Formula, Symmetry, Functional, Width of hyperbolic range [eV], Mean interband ε2 from 800 to 2500 nm
Ho2NiAs2, "P6_3/mmc, No. 194", r2SCAN, 0.14, 14
Mg3Cu7Zn2, R-3m, r2SCAN, 0.00, 33
Y2Mg3Ni2, C2/m, r2SCAN, 0.00, 41
Y2Ni2Sb, "P4/mbm, No. 127", r2SCAN, 0.00, 33
IrCuZn2, "Cmmm, No. 65", r2SCAN, 0.00, 20
Mg4AgAl, "I422, No. 97", r2SCAN, 0.00, 63
La2Ir3PdSn4, "P-4m2, No. 115", r2SCAN, 0.00, 38
La2AgSe, Cmcm, r²SCAN+rVV10, 0.00, 28
MgHfPt2, "Cmcm, No. 63", r2SCAN, 0.00, 35
LaNi8P2, "C2/m, No. 12", r2SCAN, 0.00, 47
Mg2ZnGa5, "Pbam, No. 55", r2SCAN, 0.00, 80
TiW5, Cmmm, r2SCAN, 0.00, 46
La2Pd3Sn4Ge, "P-4m2, No. 115", r2SCAN, 0.00, 35
AgPdSe3, "C2/m, No. 12", r2SCAN, 0.12, 23
Ni2PdP, "Cmcm, No. 63", r2SCAN, 0.00, 36
LaScPt, "P4/nmm, No. 129", r2SCAN, 0.00, 20